At the PBEsol level, Ca3YSc2Pt6 intermetallic (space group No. 5) shows a volume per atom of 20.5 Å³/atom.
According to HISS, SrPt3In2 intermetallic (space group No. 191) (remark: without LO-TO splitting) has a highest optical phonon frequency at Γ of 216 cm^-1.
According to GFN1-xTB (tight binding), ordered AlP0.8Sb0.2 (space group No. 44) has a volume per atom of 22.0 Å³/atom.
According to PBEsol, Y6WO12 (space group R-3) (-3% biaxial strain in the (11-20) plane) has a calculated minimum direct band gap of 3.041 eV.
According to r2SCAN+D3(BJ)-ATM, aluminum phosphide (space group No. 136) (biaxial ε_∥ = -3%, (100) plane) has a total (electronic + ionic) dielectric constant of 9.5. As measured, unstrained AlP (zincblende, F-43m) has a static permittivity of 9.8.
According to GLLB-SC, ordered SrS0.5Se0.5 (space group No. 123) (biaxial ε_∥ = -2.25%, (110) plane) has a calculated minimum direct band gap of 4.474 eV.
At the N12 level, RhPdZnAl (space group P4mm) (at 3 GPa) shows a volume per atom of 13.4 Å³/atom.
At the rSCAN level, hafnium silicide (Hf3Si) (space group No. 221) (constrained to the Ti3Si lattice) shows an electronic density of states near the Fermi level (within about 0.2 eV) of 0.743 states/eV per atom and a mean magnitude of the group velocity on the Fermi surface of 4.674 10⁵ m/s.
According to r2SCAN, scandium silver selenide (ScAgSe2) (space group No. 12) has a volume per atom of 23.7 Å³/atom.
At the PBEsol+D3(BJ) level, lithium mercury bromide (LiHgBr3) (space group No. 12) (biaxial ε_∥ = -1%, (001) plane) shows a volume per atom of 25.8 Å³/atom.
At the HSE06 level, Cs2TiSe3 (space group Cmcm) shows a calculated minimum direct band gap of 1.854 eV.
At the PET-MAD-S 1.6+D3(BJ) (machine-learned potential) level, ordered GaTe0.125Se0.875 (space group No. 156) shows a bulk modulus of 31 GPa.
According to r2SCAN+D3(BJ), tantalum disulfide (space group No. 166) (biaxial ε_∥ = -2.4%, (0001) plane) has an electronic density of states near the Fermi level (within about 0.2 eV) of 0.436 states/eV per atom, a mean magnitude of the group velocity on the Fermi surface of 5.836 10⁵ m/s, an energy difference ΔE with respect to the unstrained lattice of 15.43 meV atom⁻¹ and a mean biaxial stress (tension positive) of -5.464 GPa.
According to PET-MAD-S 1.6 (machine-learned potential), ordered Zn0.75Hg0.25S0.75Te0.25 (space group No. 25) has a lowest optical phonon frequency at Γ (imaginary shown as negative) of 21.30 cm^-1.
According to HSE06, SrGaAlSe4 (space group P4/nbm) has a volume per atom of 27.2 Å³/atom.
At the SevenNet-0 (machine-learned potential) level, Co4N (space group Pm-3m) (-3% biaxial strain in the (111) plane) (remark: without LO-TO splitting) shows a highest optical phonon frequency at Γ of 404 cm^-1.